DFT results

At the PBE+D3(BJ) level, the (11-20) surface of GaAlAsBi in R3m (6.5 Å film) shows a workfunction of 4.6 eV.
According to PBE, the (001) surface of Pd2SiGe in P21 (21.4 Å film) has a workfunction of 4.5 eV.
According to PBEsol, the orthorhombic SrCu₂O₃ (100) surface in Pmmn, #59 (slab thickness = 6.0 Å) has a workfunction of 3.9 eV.
At the PBE level, the orthorhombic PtNiSi₂ (100) surface in Pmn2₁, #31 (slab thickness = 5.3 Å) shows a workfunction of 4.7 eV.
At the PBEsol level, the (100) surface of ZrTiCoSi2 in I-4m2 (3.8 Å film) shows a workfunction of 3.7 eV.
According to PBE, the hexagonal KNbS₂ (112̄0) surface in P6₃/mmc, #194 (slab thickness = 3.4 Å) (remark: doubtful) has a workfunction of 2.9 eV.
At the PBEsol level, the tetragonal GdC₂ (110) surface in I4/mmm, #139 (slab thickness = 10.4 Å) (remark: not the ground state) shows a workfunction of 2.8 eV.
According to PBEsol, a film, in (110) orientation, of InN (thickness: approx. 8 Å) has a workfunction of 4.5 eV.
According to PBE+D3(BJ), a 2D form of monoclinic ScNbS₄ in P2/m, #10 (2 layers thick) has a workfunction of 6.1 eV.
According to AM05, the B31 NiSi (100) surface (slab thickness = 5.1 Å) has a workfunction of 4.7 eV. Experimentally, NiSi (Pnma) has a work function of 4.82 eV.
At the optB88-vdW level, a film, in (101̄0) orientation, of PtTe₂ (~14 Å thick, outermost Te replaced by Se) shows a workfunction of 5.4 eV.
According to PBEsol, the Mo (311) surface (slab thickness = 6.6 Å) has a workfunction of 4.0 eV. In the lab, Mo (bcc, Im-3m) shows a work function of 4.3 eV (polycrystal).
According to rev-vdW-DF2, a 2D form of Zr₂SSe₂Te (remark: doubtful) has a workfunction of 5.1 eV.
According to PBE, the cubic VNiSi (110) surface in F4̄3m, #216 (slab thickness = 5.7 Å) has a workfunction of 4.4 eV.
At the PBE level, the cubic Ru₂CoSn (110) surface in Fm3̄m, #225 (slab thickness = 8.8 Å) shows a workfunction of 4.5 eV.
At the LDA level, the tetragonal Ag₂NiSn (100) surface in P4/nmm, #129 (slab thickness = 6.3 Å) shows a workfunction of 4.8 eV.
At the PBE level, the (11-20) surface of Ni2SSe in P-6m2 (7.1 Å film) shows a workfunction of 4.8 eV.
According to WC, the monoclinic CdAl₅ (001) surface in P2/m, #10 (slab thickness = 7.2 Å) has a workfunction of 4.0 eV.
According to PBEsol, the orthorhombic TiSi (010) surface in Cmmm, #65 (slab thickness = 8.3 Å) has a workfunction of 3.7 eV.
According to PBEsol, the tetragonal ZrNb₂CN₂ (001) surface in I4/mmm, #139 (slab thickness = 20.0 Å) has a workfunction of 3.0 eV.
According to PBEsol, the epsilon-TaN (101̄0) surface in P6̄2m, #189 (slab thickness = 16.5 Å) has a workfunction of 4.4 eV. As measured, TaN (phase not stated) has a work function of 4.3 eV (film, approximate, gate metal).
At the PBE level, the TiN (110) surface (slab thickness = 7.4 Å) shows a workfunction of 3.0 eV. Experiment gives TiN (Fm-3m) a work function of 4.7 eV.
At the PBEsol level, the orthorhombic InGa₂P₂As (010) surface in Imm2, #44 (slab thickness = 6.0 Å) shows a workfunction of 5.0 eV.
According to PBEsol, the cubic YCu (110) surface in Pm3̄m, #221 (slab thickness = 4.8 Å) has a workfunction of 3.2 eV.